Q: What does r2SCAN+rVV10 give for C17H13BF4N2O3 (P-1)?
A: The B-site V_zz is 0.144 ×10²¹ V/m², the η_Q(B) is 0.98, the modulus of the boron nuclear quadrupole coupling e²Qq/h is 0.141 MHz and the max. NQR freq. (B) is 0.081 MHz.

Q: What does r2SCAN give for the Sc-Pd-Au-Zn compound ScPd2AuZn2 (P-3m1)?
A: The Sc-site V_zz is 0.47 ×10²¹ V/m², the η_Q(Sc) is 0.00, the modulus of the scandium nuclear quadrupole coupling e²Qq/h is 2.51 MHz, the max. NQR freq. (Sc) is 0.537 MHz, the Pd-site V_zz is -2.19 ×10²¹ V/m² and the η_Q(Pd) is 0.00.

Q: What does r2SCAN give for the manganese gallium sulfide MnGa2S4 (P-42m)?
A: The Mn-site V_zz is -2.89 ×10²¹ V/m², the η_Q(Mn) is 0.00, the modulus of the manganese nuclear quadrupole coupling e²Qq/h is 23.0 MHz, the max. NQR freq. (Mn) is 6.91 MHz, the Ga-site V_zz is -0.52 ×10²¹ V/m² and the η_Q(Ga) is 0.86.

Task: estimate the r2SCAN result for Li3NaO6TeZn (C2).
Answer: Na-site V_zz 0.36 ×10²¹ V/m², η_Q(Na) 0.85, modulus of the sodium nuclear quadrupole coupling e²Qq/h 0.893 MHz, max. NQR freq. (Na) 0.497 MHz, Zn-site V_zz 3.10 ×10²¹ V/m² and η_Q(Zn) 0.88

Task: estimate the r2SCAN result for the Sc-Mg-Pd compound Sc2MgPd2 (P4/mbm).
Answer: Sc-site V_zz 2.07 ×10²¹ V/m², η_Q(Sc) 0.06, modulus of the scandium nuclear quadrupole coupling e²Qq/h 11.0 MHz, max. NQR freq. (Sc) 2.35 MHz, Mg-site V_zz 1.74 ×10²¹ V/m² and η_Q(Mg) 0.00

Task: estimate the r2SCAN result for stenonite (AlCF5O3Sr2).
Answer: Al-site V_zz -0.17 ×10²¹ V/m², η_Q(Al) 0.98, modulus of the aluminum nuclear quadrupole coupling e²Qq/h 0.602 MHz, max. NQR freq. (Al) 0.160 MHz, C-site V_zz 3.05 ×10²¹ V/m² and η_Q(C) 0.10

Task: estimate the r2SCAN+rVV10 result for the francium gold sulfide FrAuS2 (Cmcm).
Answer: Fr-site V_zz -15.4 ×10²¹ V/m², η_Q(Fr) 0.51, S-site V_zz -17.2 ×10²¹ V/m², η_Q(S) 0.22, modulus of the sulfur nuclear quadrupole coupling e²Qq/h 28.8 MHz and max. NQR freq. (S) 14.5 MHz

Q: What does r2SCAN+rVV10 give for the cesium rubidium indium chloride CsRbIn2Cl8 (I-4)?
A: The Cs-site V_zz is -0.03 ×10²¹ V/m², the η_Q(Cs) is 0.00, the modulus of the cesium nuclear quadrupole coupling e²Qq/h is 0.0025 MHz, the max. NQR freq. (Cs) is 0.0005 MHz, the Rb-site V_zz is 0.102 ×10²¹ V/m² and the η_Q(Rb) is 0.00.

Task: estimate the r2SCAN result for the Gd-Rh-In compound GdRhIn2 (Cmcm).
Answer: In-site V_zz 8.20 ×10²¹ V/m², η_Q(In) 0.17, modulus of the indium nuclear quadrupole coupling e²Qq/h 153 MHz and max. NQR freq. (In) 25.5 MHz

Task: estimate the r2SCAN+rVV10 result for Ga4SnTe7 (Pc).
Answer: Sn-site V_zz -10.6 ×10²¹ V/m² and η_Q(Sn) 0.59

Q: What does r2SCAN+U give for AmEuO6VZr (Cm)?
A: The Zr-site V_zz is -2.74 ×10²¹ V/m², the η_Q(Zr) is 0.78, the modulus of the zirconium nuclear quadrupole coupling e²Qq/h is 11.7 MHz, the max. NQR freq. (Zr) is 3.20 MHz, the V-site V_zz is 7.52 ×10²¹ V/m² and the η_Q(V) is 0.07.

Q: What does r2SCAN give for the uranium zirconium sulfide UZrS3 (Pnma)?
A: The Zr-site V_zz is -4.50 ×10²¹ V/m², the η_Q(Zr) is 0.48, the modulus of the zirconium nuclear quadrupole coupling e²Qq/h is 19.1 MHz and the max. NQR freq. (Zr) is 5.51 MHz.

Task: estimate the r2SCAN result for the Sc-Pd-Zn compound Sc2Pd3Zn2 (C2/m).
Answer: Sc-site V_zz 3.30 ×10²¹ V/m², η_Q(Sc) 0.25, modulus of the scandium nuclear quadrupole coupling e²Qq/h 17.5 MHz, max. NQR freq. (Sc) 3.74 MHz, Zn-site V_zz -4.89 ×10²¹ V/m² and η_Q(Zn) 0.82

Q: What does r2SCAN give for the zirconium ruthenium germanide Zr2RuGe2 (C2/m)?
A: The Ru-site V_zz is 5.19 ×10²¹ V/m², the η_Q(Ru) is 0.14, the modulus of the ruthenium nuclear quadrupole coupling e²Qq/h is 57.7 MHz and the max. NQR freq. (Ru) is 17.2 MHz.

Task: estimate the r2SCAN result for the Rh-Zn compound RhZn13 (C2/m).
Answer: Rh-site V_zz -1.04 ×10²¹ V/m² and η_Q(Rh) 0.44

Task: estimate the r2SCAN+U result for the yttrium molybdenum oxide Y3MoO7 (C2221).
Answer: Mo-site V_zz -8.70 ×10²¹ V/m², η_Q(Mo) 0.55, modulus of the molybdenum nuclear quadrupole coupling e²Qq/h 4.63 MHz and max. NQR freq. (Mo) 1.32 MHz

Q: What does r2SCAN+rVV10 give for AcKPo2 (R-3m)?
A: The Po-site V_zz is 0.74 ×10²¹ V/m² and the η_Q(Po) is 0.00.

Task: estimate the r2SCAN result for the La-Y-Mg compound LaYMg4 (F-43m).
Answer: La-site V_zz 0.00 ×10²¹ V/m², Y-site V_zz 0.00 ×10²¹ V/m², Mg-site V_zz 0.63 ×10²¹ V/m², η_Q(Mg) 0.00, modulus of the magnesium nuclear quadrupole coupling e²Qq/h 3.03 MHz and max. NQR freq. (Mg) 0.908 MHz

Task: estimate the r2SCAN result for Cu2GeS3 (P31m).
Answer: Ge-site V_zz -6.98 ×10²¹ V/m², η_Q(Ge) 0.00, modulus of the germanium nuclear quadrupole coupling e²Qq/h 33.1 MHz and max. NQR freq. (Ge) 5.52 MHz

Q: What does r2SCAN give for the calcium nickel phosphide Ca3Ni2P3 (Cmcm)?
A: The Ni-site V_zz is 2.91 ×10²¹ V/m², the η_Q(Ni) is 0.61, the modulus of the nickel nuclear quadrupole coupling e²Qq/h is 11.4 MHz and the max. NQR freq. (Ni) is 6.04 MHz.

Task: estimate the r2SCAN result for the Sc-Ni-Rh-Cu compound ScNiRhCu (Pmmm).
Answer: Sc-site V_zz 0.98 ×10²¹ V/m², η_Q(Sc) 0.09, modulus of the scandium nuclear quadrupole coupling e²Qq/h 5.20 MHz, max. NQR freq. (Sc) 1.11 MHz, Ni-site V_zz -2.40 ×10²¹ V/m² and η_Q(Ni) 0.14

Q: What does r2SCAN give for the calcium gold arsenide Ca2Au3As (Fmmm)?
A: The As-site V_zz is -12.5 ×10²¹ V/m², the η_Q(As) is 0.00, the modulus of the arsenic nuclear quadrupole coupling e²Qq/h is 93.8 MHz and the max. NQR freq. (As) is 46.9 MHz.

Q: What does r2SCAN give for the strontium palladium bismuth arsenide Sr2Pd4Bi3As (P-4m2)?
A: The Sr-site V_zz is -0.18 ×10²¹ V/m², the η_Q(Sr) is 0.25, the modulus of the strontium nuclear quadrupole coupling e²Qq/h is 1.33 MHz, the max. NQR freq. (Sr) is 0.220 MHz, the As-site V_zz is -8.82 ×10²¹ V/m² and the η_Q(As) is 0.00.

Task: estimate the r2SCAN result for AsCa8P5 (I-4).
Answer: As-site V_zz 4.54 ×10²¹ V/m², η_Q(As) 0.00, modulus of the arsenic nuclear quadrupole coupling e²Qq/h 34.1 MHz and max. NQR freq. (As) 17.1 MHz